First-principles data

According to r2SCAN, an O vacancy with added 2 H near the interface of amorphous Al2O3 on amorphous SiO2 (1.2 Å into the amorphous Al2O3 from interface 1) (remark: one site in one model; includes a wider rearrangement of the stack; an unsure charge correction; a lower structure may be missing; not checked against measurements) has a binding energy (positive if bound) relative to 2 separate atoms of interstitial H 2.1 Å into the amorphous Al$_2$O$_3$, Fermi level at mid-gap of amorphous Al$_2$O$_3$ of 1.09 eV.